First-principles data

Ca₂BaP₂ (space group #164) | r²SCAN | r2SCAN Eg w/o SOC 1.80 eV